Calculated properties

Zr-doped tetragonal HfO₂ (P42/nmc) with 50% of the cation sites substituted, cell and ions relaxed to zero stress, single Hf₁₆Zr₁₆O₆₄ SQS cell
functional: r²SCAN+rVV10
average Born effective charge of Zr: 5.40 e
average Born effective charge of Hf: 5.32 e
average Born effective charge of O: -2.68 e

amorphous indium gallium zinc oxide with an atomic ratio of In:Ga:Zn = 3:1:2, O atom (bonded to 3 In and 1 Zn at 2.00 to 2.24 Å), defect-free, melt-quenched sample 5
functional: r²SCAN
remark: such values missed their lab check; a learned potential made the glass
¹⁷O quadrupolar coupling constant C_Q: 1.60 MHz
electric-field-gradient (EFG) asymmetry η: 0.64